Computed values

Q: What does r2SCAN give for TiAgTe₂ (Cm)?
A: The electronic density of states near the Fermi level (within about 0.4 eV) is 0.700 states/eV per atom.

Task: estimate the r2SCAN result for Au₂AgCo₃Sb₆ (R3̄).
Answer: electronic density of states near the Fermi level (within about 0.4 eV) 0.619 states/eV per atom

Q: What does PBEsol give for CrMo₄Si₃ (I4/mcm) (biaxial ε∥ = +0.5%, (100) plane)?
A: The electronic density of states near the Fermi level (within about 0.4 eV) is 0.707 states/eV per atom, the energy relative to the unstrained structure is 0.968 meV/atom and the average in-plane stress (tensile positive) is 2.277 GPa.

Q: What does TM give for Mo₂NbTa₃ (I4/mmm) (I4/mmm ordering, 56% unlike pairs)?
A: The electronic density of states near the Fermi level (within about 0.4 eV) is 1.002 states/eV per atom and the E − E(P4/mmm ordering) is 9.723 meV/atom.

Task: estimate the LDA (VWN) result for TlMoOF₂ (P4/mmm) (P4/mmm atomic arrangement).
Answer: electronic density of states near the Fermi level (within about 0.4 eV) 0.592 states/eV per atom and maximum local spin moment 0.000 Bohr magnetons

Task: estimate the rMS-RPBEl result for Fe₄Pd₃Pt (I4/mmm) (nonmagnetic calculation).
Answer: electronic density of states near the Fermi level (within about 0.4 eV) 1.893 states/eV per atom

Task: estimate the PBEsol result for In₆AgCuNi₄ (P2/m) (+2.4% [100] uniaxial strain).
Answer: electronic density of states near the Fermi level (within about 0.4 eV) 0.454 states/eV per atom, energy relative to the unstrained structure 4.040 meV/atom and uniaxial tensile stress (negative in compression) 2.754 GPa

Task: estimate the PBEsol result for MoN (I4/mmm) (with the lattice vectors of CrN).
Answer: electronic density of states near the Fermi level (within about 0.4 eV) 0.640 states/eV per atom

Q: What does PBEsol give for Ti3Co13 (P-6m2) (at 4 GPa)?
A: The electronic density of states near the Fermi level (within about 0.4 eV) is 1.149 states/eV per atom, the spin polarization near EF is -34.87 % and the maximum local spin moment is 1.524 Bohr magnetons.

Task: estimate the PBEsol result for Mn₂LaGeSi (I4mm) (ferromagnetic (100) planes stacked antiferromagnetically).
Answer: electronic density of states near the Fermi level (within about 0.4 eV) 0.798 states/eV per atom, maximum local spin moment 2.623 Bohr magnetons and E − EFM (FM-initialized reference) 49.91 meV per Mn atom

Q: What does r2SCAN give for Pd₂MgO₃ (C2/m)?
A: The electronic density of states near the Fermi level (within about 0.4 eV) is 0.300 states/eV per atom.

Q: What does PBEsol give for In₂Ga₅PBi₆ (R3m)?
A: The electronic density of states near the Fermi level (within about 0.4 eV) is 0.159 states/eV per atom.